DFT results

At the r²SCAN level, HgP2H4 (space group Cc) shows a mean atomic volume of 18.5 A^3/atom.
At the r²SCAN level, MgZrZn10 (space group No. 47) shows an incompressibility of 95 GPa.
At the r2SCAN+rVV10 shifted to the HSE06 gap level, WMo2S6 (space group No. 156) shows a refractive index in the long-wavelength limit of 3.35, an electronic dielectric constant of 11.2, an index of refraction n for 589 nm light of 4.22, a birefringence Δn at long wavelengths of 0.780, a birefringence value (Δn) at λ = 589 nm of 1.709 and a photon energy at which the direct absorption coefficient reaches 1 μm⁻¹ of 2.09 eV.
At the r2SCAN+U shifted to the HSE06 gap level, Mg3VO4 (space group No. 13) shows a photon energy at which the direct absorption coefficient reaches 1 μm⁻¹ of 4.76 eV, a calculated optical absorption onset relative to E_g of 1.38 eV, a photon energy at which the direct absorption coefficient reaches 10 μm⁻¹ of 5.13 eV, a direct-transition absorption coefficient α(589 nm) of 0.00 per μm and an ideal solar cell efficiency for a 0.5 μm thick absorber with direct absorption only of 0.1 %.
At the r²SCAN level, KCuMnS2 (space group Cmme) shows a CBM effective mass of 1.40 mₑ.
At the r²SCAN level, Ba2ZnSi3 (space group Fmmm) shows a wavelength of the dip in reflectivity of 700 nm and a reflectance at the dip of 30 %.
According to r²SCAN, CaPtIn4 (space group No. 63) (remark: metallic, and in good metals electrons carry most of the heat) has a Pugh's ratio B/G of 2.25, a longitudinal speed of sound of 3.61 km s⁻¹, a shear-wave speed c_s of 1.91 km s⁻¹, an average speed of sound of 2.13 km s⁻¹, a Debye characteristic temperature of 221 K and a κ_ph,min of 0.50 W/m·K.
According to r²SCAN, BaAgScS3 (space group Pnma) has a zz component of the Sc electric-field-gradient tensor in its principal axis system of -2.13 ×10²¹ V/m², a (V_xx − V_yy)/V_zz at the Sc site of 0.67, an absolute value of the nuclear quadrupole coupling constant of scandium of 11.3 MHz and a position of the highest-frequency peak in the scandium NQR spectrum of 2.31 MHz.
At the r²SCAN level, Nd3BeCrS7 (space group No. 173) shows a Pugh's ratio B/G of 1.66, a longitudinal speed of sound of 4.89 km s⁻¹, a shear-wave speed c_s of 2.83 km s⁻¹, an average speed of sound of 3.14 km s⁻¹, a Debye characteristic temperature of 336 K and a κ_ph,min of 0.76 W/m·K.
At the r2SCAN+rVV10 level, Cs2Ce2HfS6 (space group No. 12) shows a volume magnetization μ_0M of 0.067 T.
According to r²SCAN, Hf2CuGa2 (space group C2/m) has a hyperbolic window width of 0.00 eV and an average interband ε₂ between 800 and 2500 nm of 35.
According to r2SCAN+rVV10, P4O3S6 (space group No. 11) has a minimum P–O interatomic distance of 1.62 Å and a minimum P–S interatomic distance of 1.89 Å.
At the HSE06 level, NaBrF6 (space group No. 12) shows a calculated energy band gap of 4.98 eV.
According to r2SCAN+U, Fe4OF7 (space group P21) has an electron effective mass for density of states calculations of 37 mₑ, an effective density of states at the conduction band edge at room temperature of 5.6e+21 cm^-3, an energy separation to the next conduction band of the same spin of 0.01 eV, a hole effective mass m_p* of 31 mₑ, a m_h* (DOS) of 23 mₑ and an effective valence band density of states (300 K) of 2.7e+21 cm^-3.
According to r2SCAN+U+rVV10, Cs4MnBr6 (space group No. 167) has an electron occupation of the 5p subshell per cesium atom of 6.0, a mean energy of the filled cesium 5p states measured from the valence band edge of -6.90 eV, an electron occupation of the 3d subshell per manganese atom of 5.2, a mean energy of the filled manganese 3d states measured from the valence band edge of -2.95 eV, an electron occupation of the 4p subshell per bromine atom of 5.7 and a mean energy of the filled bromine 4p states measured from the valence band edge of -1.21 eV.
According to r2SCAN+rVV10, C11H14Cl3NO6 (space group No. 4) has a CBM effective mass of 11.00 mₑ.
According to r²SCAN, Ca2Pd6P3 (space group No. 189) has an incompressibility of 121 GPa.
According to r²SCAN, Sr4Mg3Ag2 (space group No. 12) has an imaginary dielectric function ε_2 (interband only) at 3 eV of 3.7 and an imaginary dielectric function ε_2 (interband only) at 5 eV of 1.7.
According to r²SCAN, Sc2Se2S (space group No. 12) has a stiffness matrix element C46 of 5.8 GPa.
According to r²SCAN, Mg6Cu2In (space group No. 71) has a closest Cu–Cu contact distance of 2.41 Å, a minimum Mg–Cu interatomic distance of 2.63 Å, a minimum Cu–In interatomic distance of 2.81 Å and a minimum Mg–In interatomic distance of 2.95 Å.
At the r2SCAN+U shifted to the HSE06 gap level, Co2Ge3O8 (space group No. 12) shows a refractive index in the long-wavelength limit of 1.91, an electronic dielectric constant of 3.64, an index of refraction n for 589 nm light of 1.94, a birefringence Δn at long wavelengths of 0.048, a birefringence value (Δn) at λ = 589 nm of 0.050 and an Abbe's number of 41.
At the r²SCAN level, Eu2Zn(BO3)2 (space group C2/m) shows a formation energy relative to the convex hull of 73 meV per atom, an E_coh of 5.92 eV atom⁻¹ and a crystallographic density D_x of 6.46 g/cm^3.
At the r²SCAN level, strontium dioxide (SrO2) (space group No. 136) shows an electron occupation of the 2p subshell per oxygen atom of 4.6 and a mean energy of the filled oxygen 2p states measured from the valence band edge of -3.26 eV.
At the r²SCAN level, LaCoAl2 (space group No. 63) shows a mean atomic volume of 19.0 A^3/atom.
According to r2SCAN with spin–orbit coupling, C9H12N4O3 (space group No. 2) has a valence-band spin-splitting energy of 0.00 meV, a linear-in-k valence-band spin-splitting parameter of 0.00 eV Å, a SOC-induced conduction-band spin splitting of 0.00 meV and a linear spin-splitting coefficient of the conduction band of 0.00 eV Å.
At the r2SCAN+rVV10 level, BaAgBiTe3 (space group No. 11) shows a stiffness matrix element C11 of 39.4 GPa, a stiffness matrix element C12 of 27.5 GPa, a stiffness matrix element C13 of 24.3 GPa, a stiffness matrix element C22 of 72.3 GPa, a stiffness matrix element C23 of 20.1 GPa and a stiffness matrix element C33 of 65.6 GPa.
At the r²SCAN level, Ti2AuAl2 (space group No. 127) shows a zz component of the Ti electric-field-gradient tensor in its principal axis system of -4.30 ×10²¹ V/m², a (V_xx − V_yy)/V_zz at the Ti site of 0.12, an absolute value of the nuclear quadrupole coupling constant of titanium of 25.7 MHz, a position of the highest-frequency peak in the titanium NQR spectrum of 5.50 MHz, a zz component of the Al electric-field-gradient tensor in its principal axis system of -1.20 ×10²¹ V/m² and a (V_xx − V_yy)/V_zz at the Al site of 0.27.
At the r2SCAN+rVV10 level, α-lithium ditellurite shows an incompressibility of 34 GPa.
At the r²SCAN level, GdSn2 (space group Cmcm) shows a logarithmic volume derivative of the magnetic moment of 0.03 and a bulk modulus of 58.4 GPa.
According to r2SCAN+rVV10, C10H7BrClNO (space group No. 2) has a hydrostatic pressure coefficient of the energy gap of -90.6 meV/GPa, a calculated volume deformation potential of the band gap a_V of 1.04 eV, a calculated volume deformation potential of the minimum direct band gap of 0.05 eV and a bulk modulus of 11.5 GPa.
At the r²SCAN level, YRhAs (space group No. 62) shows an absolute value of the nuclear quadrupole coupling constant of arsenic of 41.5 MHz and a position of the highest-frequency peak in the arsenic NQR spectrum of 23.2 MHz.
At the r²SCAN level, La2Rh4As3P (space group No. 115) shows a shear modulus of 55.8 GPa, a Young's modulus E of 147 GPa, a Poisson's coefficient ν of 0.32, a crystallographic density D_x of 8.60 g/cm^3, a bulk modulus of 136 GPa and a universal anisotropy index A^U of 0.55.